DFT results

We ran LAK on r2SCAN geometries on a Zn atom (bonded to 4 O; 3.90 Å from the defect) at interstitial H (charge -1; as a hydroxyl; nearest metals Ga at 2.5 Å, Zn at 2.7 Å, In at 2.8 Å, In at 3.1 Å and In at 3.1 Å) in amorphous InGaZnO4 of low density (4.75 g/cm³) (remark: such values missed their lab check; a learned potential made the glass; metals trap two of the electrons, and in HSE06 such forms are almost never as stable as charge +1; includes a lasting rearrangement of the glass) and found that its ⁶⁷Zn NQCC (C_Q) is 41.8 MHz.